With DFT (PBEsol), we obtain for alpha-quartz SiO2 [P3221] a lowest ω_opt(Γ) (< 0 if imaginary) of 121.5 cm^-1. Calculations on an ultrathin sheet of PbSe (lead selenide) with PET-OMat-S (machine-learned potential) yield a lowest ω_opt(Γ) (< 0 if imaginary) of 29.97 cm^-1. With PET-OMat-S (machine-learned potential), we obtain for AgBiGe2P4 [I-4] a lowest ω_opt(Γ) (< 0 if imaginary) of 45.10 cm^-1. Calculations on Ta3VO10 [Pm] (+1.5% biaxial strain in the (100) plane) with DFT (PBEsol) yield a lowest ω_opt(Γ) (< 0 if imaginary) of -170.0 cm^-1. With DFT (PBEsol), we obtain for Ba2ZrTiO6 [Fm-3m] (-1.6% isotropic strain within the (110) plane) a lowest ω_opt(Γ) (< 0 if imaginary) of 87.64 cm^-1, a mean electronic dielectric constant ε∞ of 5.677 and a zero-frequency electronic refractive index (directional average) of 2.383. Calculations on alumotantite (aluminum tantalate) (-0.8% isotropic strain within the (010) plane) with MACE-MPA-0 (machine-learned potential) yield a lowest ω_opt(Γ) (< 0 if imaginary) of 85.89 cm^-1. With PET-OMat-S (machine-learned potential), we obtain for MnPd2Ge [Fm-3m] (using the MnCo2Ge cell parameters) a lowest ω_opt(Γ) (< 0 if imaginary) of 202.4 cm^-1. Calculations on IrCo3Si4 [R3] with GFN1-xTB (tight binding) yield a lowest ω_opt(Γ) (< 0 if imaginary) of 124.1 cm^-1.